DFT results

compound  symmetry  method  ε′(633 nm)  dielectric loss factor ε″ at 633 nm wavelength
Au<sub>5</sub>GaBi intermetallic  P4/mmm  DFT (r2SCAN)  -17  18
Ag<sub>2</sub>Ga<sub>2</sub>Bi intermetallic  I4/mmm  DFT (r2SCAN)  -22  26
Ca<sub>3</sub>Ag<sub>2</sub>Au<sub>9</sub> intermetallic  Immm  DFT (r2SCAN)  -9.6  10
BaNiSi3  Cmcm  DFT (r2SCAN)  -0.42  17
SnGeSe<sub>3</sub>  P-31m  r²SCAN+rVV10  12  6.6
Hf4Zn3Al  Pmm2  DFT (r2SCAN)  0.00  12
Ti<sub>2</sub>Pt<sub>4</sub>Zn<sub>3</sub> intermetallic  C2/m  DFT (r2SCAN)  5.6  25
CaAu8Sn3  R3m  DFT (r2SCAN)  -8.6  23
MgAl<sub>5</sub> intermetallic  Amm2  DFT (r2SCAN)  -55  19
Cu<sub>2</sub>AgZn<sub>2</sub> intermetallic  P4/mbm  DFT (r2SCAN)  -12  17
Y<sub>3</sub>RhPd<sub>2</sub> intermetallic  Cmmm  DFT (r2SCAN)  -5.1  8.6
ScPt<sub>6</sub>Cu<sub>5</sub> intermetallic  P2/m  DFT (r2SCAN)  -8.0  19
Y<sub>3</sub>MgAl<sub>2</sub> intermetallic  P4/mmm  DFT (r2SCAN)  -2.9  25
La<sub>2</sub>Pd<sub>3</sub>Al<sub>4</sub>Ge (lanthanum palladium aluminum germanide)  P-4m2  DFT (r2SCAN)  -3.6  19
Mn<sub>2</sub>Si (manganese silicide)  I4/mmm  DFT (r2SCAN)  4.7  23
Ag<sub>2</sub>Zn<sub>9</sub>Ga intermetallic  P4/mmm  DFT (r2SCAN)  -32  11